AuCl (space group P42/ncm, tetragonal) | r²SCAN+rVV10 | n(Au 5d) per atom summed over filled states 9.6 | mean energy of the filled gold 5d states measured from the valence band edge -3.22 eV | n(Cl 3p) per atom summed over filled states 5.3 | mean energy of the filled chlorine 3p states measured from the valence band edge -4.18 eV
Co2S3 (space group P-31c) | r²SCAN | n(Co 3d) per atom summed over filled states 7.6 | centroid of the occupied Co 3d PDOS (EF = 0) -2.14 eV | n(S 3p) per atom summed over filled states 4.5 | centroid of the occupied S 3p PDOS (EF = 0) -4.02 eV
Tl9InTe6 (space group I4/m, tetragonal) | r²SCAN+rVV10 | n(Tl 6s) per atom summed over filled states 1.8 | centroid of the occupied Tl 6s PDOS (EF = 0) -5.27 eV | n(Tl 6p) per atom summed over filled states 1.2 | n(In 5s) per atom summed over filled states 1.2 | centroid of the occupied In 5s PDOS (EF = 0) -5.45 eV | n(In 5p) per atom summed over filled states 1.6
BaRh2GeAs (space group I4mm, tetragonal) | r²SCAN | σ_abs/V for a small spherical nanoparticle in water at λ = 400–700 nm 19 μm²/μm³ | σ_abs/V for a small spherical nanoparticle in water at λ = 700–1350 nm 6.9 μm²/μm³
CaY2Al (space group Immm) | r²SCAN | average net Bader charge per Ca atom 1.26 e | average net Bader charge per Y atom 0.41 e | average net Bader charge per Al atom -2.08 e
Ca5Co2Sc2O12 (space group C2, monoclinic) | r²SCAN+U | B0 116 GPa
AgCuNpCl6 (space group P-31c) | r²SCAN+U+rVV10 | Cu–Cl nearest-neighbor distance 2.54 angstrom | Np–Cl nearest-neighbor distance 2.62 angstrom | Ag–Cl nearest-neighbor distance 2.70 angstrom
Ag3GeP7 (space group P21/m, monoclinic) | r²SCAN | splitting of the top two valence bands 0.08 eV
Ba2MnReO6 (space group Fm-3m, cubic) | HSE | computed E_gap 0.90 eV
LaPdTl (space group P-62m) | r²SCAN | position of the reflectivity dip 440 nm | reflectance at the dip 42 %
YCuZn (space group Pnma, orthorhombic) | r²SCAN | Fermi-level DOS projected onto Y 4d orbitals (per eV per Y atom) 1.02 | Fermi-level DOS projected onto Cu 3d orbitals (per eV per Cu atom) 0.075 | Fermi-level DOS projected onto Zn 3d orbitals (per eV per Zn atom) 0.010
CrCo4Al5 (space group P4/mmm, tetragonal) | r²SCAN | average net Bader charge per Cr atom -0.15 e | average net Bader charge per Co atom -2.12 e | average net Bader charge per Al atom 1.73 e